DFT results

crystal & space group & system & method & remark & result \\
\hline
GaN & - & (In_Ga + Ga_i) complex & HSE & shallow levels aren't counted & highest stable charge 3 e \\
NiPtF2 & R-3m & (01-111) surface, ending in half a plane of Pt over F & r2SCAN+rVV10 & - & surface energy 0.30 J/m2 \\